{"formula": "ordered Na0.5Cs0.5LaTe2", "sg": "P2/m, No. 10", "xc": "vdW-DF3-opt2", "computed smallest valence-to-conduction band gap at the same k-point [eV]": 1.584}
{"formula": "MgYScCo2", "sg": "I-4m2, No. 119", "xc": "r²SCAN", "mean atomic volume [Å3/atom]": 18.4}